Calculated properties

a-InGaZnO4 with interstitial O, charge -1, with O bonded to Zn at 1.94 Å, Zn at 1.96 Å, Zn at 2.04 Å, Zn at 2.05 Å | DFT (r2SCAN) (remark: a learned potential made the glass) | net atomic charge of that O from Bader analysis -1.16 e